Calculated properties

Formula  System  Functional  Remark  Result
hydroxylated w-ZnO(0001) with a bridging OH coverage of 5.6 nm⁻²  surface Zn atom (bonded to 4 O; 1.3 Å below the adsorbate-free surface's top heavy atom; Zn-O 1.95 to 2.03 Å) beside the adsorbed product of the step OH* + AcOH → OAc* + H2O, at a coverage of 0.92/nm²  HSE06 ΔSCF on r2SCAN+rVV10 geometries  the slab has an unscreened polarization field; the slab's own field lowers the top's lines by roughly 0.2 eV against the substrate's; the product may have lower forms  Zn 2p3/2 relative binding energy (substrate line set to zero) 0.32 eV
bare zinc-blende ZnS(110)  surface Zn atom (bonded to 3 S, and to Cl and Hf of the adsorbate; 0.5 Å below the adsorbate-free surface's top heavy atom) beside intact adsorbed HfCl4, at a coverage of 0.82/nm²  PBEsol ΔSCF on r2SCAN+rVV10 geometries  its lab check passed, but had no case like this  Zn 2p3/2 relative binding energy (substrate line set to zero) 0.21 eV
clean Ta(110)  Zn atom (in C2H5Zn; bonded to C, and to 3 Ta of the surface) of reacted ZnEt2 (split into C2H5Zn (on Ta) and C2H5 (on Ta)), at a coverage of 0.81/nm²  PBEsol ΔSCF on r2SCAN+rVV10 geometries  not checked against measurements; other products may be lower  work-function-corrected Zn 2p3/2 core-level shift relative to Zn bonded to 2 C in gaseous ZnEt2 (adsorbate-free surface Φ added) -2.35 eV
amorphous InGaZnO4 with 6.9 OH per nm²  Zn atom (bonded to 2 C, and to O of the surface) of intact adsorbed ZnEt2, coverage 0.43 per nm²  r2SCAN ΔSCF on r2SCAN+rVV10 geometries  not checked against measurements; one small patch, and a learned potential made the glass; the surface is metastable, as it has a lower form  chemical shift of the Zn 2p3/2 binding energy relative to Zn bonded to 2 C in gaseous ZnEt2 -1.98 eV; initial-state part of the Zn 2p3/2 shift (relative to Zn bonded to 2 C in gaseous ZnEt2) -0.88 eV; final-state (screening) part of the Zn 2p3/2 shift (relative to Zn bonded to 2 C in gaseous ZnEt2) -1.10 eV
Si0.5Ge0.5(100)-(2×1) slab whose dimer atoms each carry one H  Zn atom (in C2H5Zn; bonded to C, and to Si of the surface) of the adsorbed product of the step Si-H* + ZnEt2 → Si-ZnEt* + C2H6, at a coverage of 0.82/nm²  PBEsol ΔSCF on r2SCAN+rVV10 geometries  not checked against measurements; one random arrangement of the alloy; the product may have lower forms  chemical shift of the Zn 2p3/2 binding energy relative to Zn bonded to 2 C in gaseous ZnEt2 -1.40 eV
bare TiN(100)  Zn atom (in C2H5Zn; bonded to C, and to 2 Ti of the surface) of the adsorbed product of the step ZnEt2 → ZnEt* + Et*, coverage 0.86 per nm²  RPBE ΔSCF on r2SCAN+rVV10 geometries  not checked against measurements; the product may have lower forms  work-function-corrected Zn 2p3/2 core-level shift relative to Zn bonded to 2 C in gaseous ZnEt2 (adsorbate-free surface Φ added) -4.29 eV